{"compound": "orthorhombic Y₄AsSb₃", "space_group": "Cmmm", "system": "Sn_As, 1 in 4", "method": "DFT-LDA", "density of states within about 0.4 eV of the Fermi level [states/eV per atom]": 0.226}
{"compound": "orthorhombic intermetallic CuAuIn", "space_group": "Imma", "method": "DFT (PBEsol)", "density of states within about 0.4 eV of the Fermi level [states/eV per atom]": 0.315}
{"compound": "hexagonal Mo₂Ga₂C (molybdenum gallium carbide)", "space_group": "P6₃/mmc", "system": "Ge_Ga, 1 in 16", "method": "DFT (PBEsol)", "density of states within about 0.4 eV of the Fermi level [states/eV per atom]": 0.412}
{"compound": "orthorhombic intermetallic ScPtZn", "space_group": "Cmcm", "system": "neutral Znᵢ, 36-atom cell", "method": "r2SCAN meta-GGA", "density of states within about 0.4 eV of the Fermi level [states/eV per atom]": 0.432}